| formula | system | functional | remark | largest O–Ta–O bond angle [degrees] |
|---|---|---|---|---|
| gaseous Ta(NtBu)(OH)3⁻ | doublet, anion of: (tert-butylimido)trihydroxotantalum | ωB97X-D3(BJ) | the ion is at best metastable | 128 |